Simulation summary

When off-center Cl on Y's site in YSi (Cmcm) is calculated with r²SCAN + defect scattering theory (remark: not checked against measurements), the residual resistivity in the dilute limit (averaged over directions) is 66.1 μΩ cm per at.%, the residual resistivity in the dilute limit (along a) is 106 μΩ cm per at.%, the residual resistivity in the dilute limit (along b) is 75.0 μΩ cm per at.% and the residual resistivity in the dilute limit (along c) is 16.9 μΩ cm per at.%.